Simulation summary

At the DFT-LDA level, Y2GaSi (Pm) (remark: doubtful: it includes the strain energy of another functional's geometry) shows a mixing energy relative to YGa and YSi in the Cmcm structure of -21.36 meV per atom.